DFT results

Calculations on TaNi9In2 (P4/mmm) with r²SCAN yield an EFG Vzz (Ta) of 2.84 ×10²¹ V/m², an EFG asymmetry parameter η at the Ta site of 0.00, a modulus of the tantalum nuclear quadrupole coupling e²Qq/h of 218 MHz, a highest Ta NQR frequency of 46.7 MHz, an EFG Vzz (In) of 0.56 ×10²¹ V/m² and an EFG asymmetry parameter η at the In site of 0.00. Calculations on InGa2Sn3 (Pn-3m, No. 224) with r²SCAN yield an EFG Vzz (In) of 0.00 ×10²¹ V/m², an EFG Vzz (Ga) of -0.08 ×10²¹ V/m², an EFG asymmetry parameter η at the Ga site of 0.00, a modulus of the gallium nuclear quadrupole coupling e²Qq/h of 0.329 MHz and a highest Ga NQR frequency of 0.165 MHz. Calculations on BaMg2In4Ga (R-3m, No. 166) with r²SCAN yield an EFG Vzz (Ba) of -3.33 ×10²¹ V/m², an EFG asymmetry parameter η at the Ba site of 0.00, a modulus of the barium nuclear quadrupole coupling e²Qq/h of 19.0 MHz, a highest Ba NQR frequency of 9.50 MHz, an EFG Vzz (Mg) of 0.34 ×10²¹ V/m² and an EFG asymmetry parameter η at the Mg site of 0.00. With r²SCAN, we obtain for Sr2Pd9Sn4 (P-3m1, No. 164) an EFG Vzz (Sr) of -4.35 ×10²¹ V/m², an EFG asymmetry parameter η at the Sr site of 0.00, a modulus of the strontium nuclear quadrupole coupling e²Qq/h of 32.1 MHz and a highest Sr NQR frequency of 5.34 MHz. With r2SCAN+U, we obtain for Co3B7O13I (R3c, No. 161) an EFG Vzz (Co) of 10.1 ×10²¹ V/m², an EFG asymmetry parameter η at the Co site of 0.31, a modulus of the cobalt nuclear quadrupole coupling e²Qq/h of 103 MHz, a highest Co NQR frequency of 21.8 MHz, an EFG Vzz (I) of 2.32 ×10²¹ V/m² and an EFG asymmetry parameter η at the I site of 0.29. Calculations on Ti2I5Br (Amm2, No. 38) with r2SCAN+U+rVV10 yield an EFG Vzz (Ti) of -7.41 ×10²¹ V/m², an EFG asymmetry parameter η at the Ti site of 0.86, a modulus of the titanium nuclear quadrupole coupling e²Qq/h of 44.3 MHz, a highest Ti NQR frequency of 8.73 MHz, an EFG Vzz (Br) of -16.8 ×10²¹ V/m² and an EFG asymmetry parameter η at the Br site of 0.29. With r2SCAN+rVV10, we obtain for BaAgBr3 (C2/m) an EFG Vzz (Ag) of -5.25 ×10²¹ V/m², an EFG asymmetry parameter η at the Ag site of 0.95, an EFG Vzz (Ba) of -5.82 ×10²¹ V/m², an EFG asymmetry parameter η at the Ba site of 0.58, a modulus of the barium nuclear quadrupole coupling e²Qq/h of 33.2 MHz and a highest Ba NQR frequency of 17.5 MHz. Calculations on PtGeSe4 (C2/m, No. 12) with r2SCAN+rVV10 yield an EFG Vzz (Ge) of -2.87 ×10²¹ V/m², an EFG asymmetry parameter η at the Ge site of 0.48, a modulus of the germanium nuclear quadrupole coupling e²Qq/h of 13.6 MHz and a highest Ge NQR frequency of 2.22 MHz.